DFT results

rock-salt barium oxide, La on the Ba site (LaBa), sublattice concentration 1/16
functional: LAK
remark: doubtful: the moment doesn't fit the electron count, so bands are partly filled on this k-mesh
theoretical widest gap near the Fermi level: 2.389 eV
theoretical gap between filled and empty levels: 0.000 eV
observed: undoped BaO (rocksalt, Fm-3m): band gap = 4.0 eV

WC-type MoN (space group P-6m2), W substituting for Mo, 25% W
functional: DFT (LDA)
density of states within about 0.4 eV of the Fermi level: 0.520 states/eV per atom